Calculated properties

monoclinic zirconium dioxide, La replacing Zr | r2SCAN with HSE06 band edges + a polaron self-interaction correction (remark: a charge may not be stable; this method missed its lab check on levels) | zero-phonon line energy E_ZPL for capture of an electron by the defect with charge 0 4.26 eV | lattice reorganization energy λ (e⁻ capture, initial q = 0) 1.21 eV | ⟨ħω⟩ (e⁻ capture, initial q = 0) 68 meV | lower bound on the electron–phonon coupling strength (Huang–Rhys S) for electron capture at defect charge 0 17.8 | classical energy barrier to non-radiative electron capture by the defect in charge state 0 1.93 eV | luminescence band width at 300 K for capture of an electron by the defect with charge 0 0.73 eV
HfSiO4 (I41/amd), In on Hf's site | DD-RSH-CAM (remark: a lower state may be missing; a charge may not be stable; this method missed its lab check on levels) | zero-phonon line energy E_ZPL for capture of an electron by the defect with charge 0 7.22 eV | lattice reorganization energy λ (e⁻ capture, initial q = 0) 1.57 eV | ⟨ħω⟩ (e⁻ capture, initial q = 0) 73 meV | lower bound on the electron–phonon coupling strength (Huang–Rhys S) for electron capture at defect charge 0 21.4 | classical energy barrier to non-radiative electron capture by the defect in charge state 0 5.09 eV | peak photon energy emitted if electron capture by the 0 charge state is radiative 5.65 eV
h-boron nitride (P63/mmc), Ru replacing B | r2SCAN+rVV10 with HSE06 band edges | zero-phonon line (ZPL) for hole capture at q = -1 3.32 eV | reorganization energy for hole capture by the q = -1 defect 0.69 eV | mean phonon energy ħω for hole capture at q = -1 89 meV | ΔE_b (classical, nonradiative hole capture, q = -1) 2.51 eV | PL FWHM (300 K, hole capture, initial charge -1) 0.60 eV
rutile germania (P42/mnm), Ta replacing Ge | hybrid DFT (HSE06) (remark: this method missed its lab check on levels) | zero-phonon line (ZPL) for hole capture at q = 0 3.65 eV | reorganization energy for hole capture by the q = 0 defect 0.82 eV | mean phonon energy ħω for hole capture at q = 0 90 meV | lower bound to the Huang-Rhys S factor for hole capture at a centre in charge state 0 9.1 | ΔE_b (classical, nonradiative hole capture, q = 0) 2.45 eV | emission peak energy for radiative hole capture in charge state 0 2.83 eV
diamond-cubic Ge (Fd-3m), Ag on Ge's site | hybrid DFT (HSE06) (remark: an unsure finite-size correction; this method missed its lab check on levels) | zero-phonon line energy E_ZPL for capture of an electron by the defect with charge 0 0.43 eV
cubic diamond (carbon), interstitial Pt | r2SCAN with HSE06 band edges (remark: a lower state may be missing; not converged with the cell's size) | zero-phonon line energy E_ZPL for capture of an electron by the defect with charge +1 3.27 eV | lattice reorganization energy λ (e⁻ capture, initial q = +1) 0.16 eV | ⟨ħω⟩ (e⁻ capture, initial q = +1) 92 meV | lower bound on the electron–phonon coupling strength (Huang–Rhys S) for electron capture at defect charge +1 1.7 | classical energy barrier to non-radiative electron capture by the defect in charge state +1 15.55 eV | luminescence band width at 300 K for capture of an electron by the defect with charge +1 0.29 eV
tetragonal PbTiO3 (P4mm), Ta on Pb's site | DD-RSH-CAM | zero-phonon line (ZPL) for hole capture at q = +2 2.68 eV | reorganization energy for hole capture by the q = +2 defect 0.84 eV | mean phonon energy ħω for hole capture at q = +2 73 meV | lower bound to the Huang-Rhys S factor for hole capture at a centre in charge state +2 11.5 | ΔE_b (classical, nonradiative hole capture, q = +2) 1.01 eV | emission peak energy for radiative hole capture in charge state +2 1.84 eV
ordered Ga0.125Al0.875N (Cm), Cd replacing Al, an ordered alloy, on the 2a site with 4 N neighbours at a mean 1.90 Å | hybrid DFT (HSE06) (remark: a lower state may be missing; not checked against measurements) | zero-phonon line energy E_ZPL for capture of an electron by the defect with charge 0 4.30 eV | lattice reorganization energy λ (e⁻ capture, initial q = 0) 0.55 eV | ⟨ħω⟩ (e⁻ capture, initial q = 0) 77 meV | lower bound on the electron–phonon coupling strength (Huang–Rhys S) for electron capture at defect charge 0 7.2 | classical energy barrier to non-radiative electron capture by the defect in charge state 0 6.33 eV | peak photon energy emitted if electron capture by the 0 charge state is radiative 3.75 eV
3C-silicon carbide, Ba replacing C | r2SCAN with HSE06 band edges (remark: an unsure finite-size correction) | zero-phonon line energy E_ZPL for capture of an electron by the defect with charge +3 1.12 eV | lattice reorganization energy λ (e⁻ capture, initial q = +3) 0.15 eV | luminescence band width at 300 K for capture of an electron by the defect with charge +3 0.21 eV
zinc-blende cadmium sulphide, Ta replacing Cd | DD-RSH-CAM | zero-phonon line energy E_ZPL for capture of an electron by the defect with charge +3 1.35 eV | lattice reorganization energy λ (e⁻ capture, initial q = +3) 0.41 eV | ⟨ħω⟩ (e⁻ capture, initial q = +3) 37 meV | lower bound on the electron–phonon coupling strength (Huang–Rhys S) for electron capture at defect charge +3 11.1 | classical energy barrier to non-radiative electron capture by the defect in charge state +3 0.55 eV | peak photon energy emitted if electron capture by the +3 charge state is radiative 0.95 eV
cubic yttria (Ia-3), Sr replacing Y, on the 8a site with 6 O neighbours at a mean 2.28 Å | r2SCAN with HSE06 band edges + a polaron self-interaction correction (remark: this method missed its lab check on levels) | zero-phonon line energy E_ZPL for capture of an electron by the defect with charge 0 4.62 eV | lattice reorganization energy λ (e⁻ capture, initial q = 0) 1.03 eV | ⟨ħω⟩ (e⁻ capture, initial q = 0) 49 meV | lower bound on the electron–phonon coupling strength (Huang–Rhys S) for electron capture at defect charge 0 21.0 | classical energy barrier to non-radiative electron capture by the defect in charge state 0 3.14 eV | luminescence band width at 300 K for capture of an electron by the defect with charge 0 0.62 eV
alpha-silicon nitride, interstitial Ta | DD-RSH-CAM (remark: a lower state may be missing; this method missed its lab check on levels) | zero-phonon line energy E_ZPL for capture of an electron by the defect with charge +2 3.83 eV | lattice reorganization energy λ (e⁻ capture, initial q = +2) 0.58 eV | ⟨ħω⟩ (e⁻ capture, initial q = +2) 86 meV | lower bound on the electron–phonon coupling strength (Huang–Rhys S) for electron capture at defect charge +2 6.7 | classical energy barrier to non-radiative electron capture by the defect in charge state +2 4.58 eV | peak photon energy emitted if electron capture by the +2 charge state is radiative 3.25 eV